Computed values

compound; case; method; remark; electron affinity at the fixed neutral geometry [eV]; vertical photodetachment energy of the anion [eV]
gaseous AuI; name: gold monoiodide; CCSD(T)//ωB97X-D3(BJ); "not checked against measurements; probably a little low, as the bonds to iodine come out too short"; 1.96; 2.21